First-principles data

1. gas-phase ion-pair formation e⁻ + C6H5F → C6H4F⁺ (SMILES Fc1[c]cccc1) + H⁻ + e⁻, parent molecule: fluorobenzene: ωB97M-V//ωB97X-D3(BJ) (remark: not checked against measurements) thermochemical onset at 0 K 13.04 eV
2. the gas-phase ion-pair formation e⁻ + RuO(OH)2 → RuO(OH)⁺ + OH⁻ + e⁻: B2GP-PLYP-D3(BJ)//ωB97X-D3(BJ) (remark: not checked against measurements; a ground state's spin is unsure) thermochemical onset at 0 K 9.83 eV
3. gas-phase dissociative electron attachment e⁻ + GeH(OMe)2 → GeH(OMe)⁻ + OCH3: ωB97M-V//ωB97X-D3(BJ) (remark: not checked against measurements) thermochemical onset at 0 K 1.46 eV
4. gas-phase ion-pair formation e⁻ + SeMe(NCO) → Se(NCO)⁻ + CH3⁺ + e⁻: PBE0-D3(BJ)//ωB97X-D3(BJ) (remark: not checked against measurements) thermochemical onset at 0 K 10.05 eV
5. dissociative electron ionisation of an isolated CFBrI2 molecule giving neutral CFI2, Br⁺ and 2 outgoing electrons: B2GP-PLYP-D3(BJ)//ωB97X-D3(BJ) (remark: this method's mean absolute error is over its lab check's limit) thermochemical onset at 0 K 14.10 eV
6. the gas-phase dissociative ionization e⁻ + C3F3 → CF2 + C2F⁺ + 2 e⁻, parent molecule: trifluoropropargyl radical: B2GP-PLYP-D3(BJ)//ωB97X-D3(BJ) (remark: not checked against measurements) thermochemical onset at 0 K 15.30 eV
7. gas-phase dissociative electron attachment e⁻ + W(O)Me2 → WMe2 + O⁻: PBE0-D3(BJ)//ωB97X-D3(BJ) (remark: not checked against measurements; a ground state's spin is unsure) thermochemical onset at 0 K 6.09 eV
8. gas-phase ion-pair formation e⁻ + Mg(NH2)(OtBu) → Mg(NH2)⁻ + OtBu⁺ (rearranged) + e⁻: r2SCAN-D4//ωB97X-D3(BJ) (remark: not checked against measurements) thermochemical onset at 0 K 8.94 eV